Simulation summary

PBEsol run on Fe₂MnNi₃ (Pmmm), -1.5% biaxial strain in the (100) plane finished: lattice constant a = 2.471 Å, lattice constant b = 3.494 Å, lattice constant c = 7.263 Å, density = 9.077 g/cm³, mean distance to the nearest neighbour = 2.418 Å, shortest distance from Mn to its first shell of neighbours = 2.422 Å
PBEsol run on Br₆GeRb₂Sn (P4/mmm) finished: volume = 35.3 Å³/atom
PBE run on Fe₄Li₅Mg₇ (R3m) finished: formation energy = 0.23 eV/atom
r2SCAN+SOC run on Ag₃Ga₂Zn₃ (Pmm2) finished: calculated band gap = 0.00 eV
PBE run on MoReS₂Te₂ (Imm2), +1% biaxial strain in the (010) plane finished: density of states within about 0.4 eV of the Fermi level = 0.409 states/eV per atom
LDA run on GeHfO₈Si₂ (Cm) finished: electron effective mass = 0.53 m_e
r2SCAN run on HfNi2Si2 (I4/mmm), +1.6% biaxial strain in the (001) plane finished: volume = 13.5 Å³/atom
PBE run on Co₆FePt₇ (P4/mmm), at 2.5 GPa finished: volume = 13.5 Å³/atom
PBE run on h-FeLuO₃ (P6₃cm) (remark: doubtful) finished: density of states within about 0.4 eV of the Fermi level = 0.512 states/eV per atom, spin polarisation near the Fermi level = -7.71 %
r2SCAN run on Co₂GePd₂Si (P6̄m2) (remark: not the ground state) finished: magnetic moment = 0.50 μB/atom
HSEsol run on Cl₄CuGa (C2/m) finished: calculated band gap = 2.28 eV
PET-OMAD-S (machine-learned potential) run on C₄Ge₄Hf₃Si₅ (Pm) finished: lowest optical phonon at the zone centre (negative if imaginary) = 37.98 cm⁻¹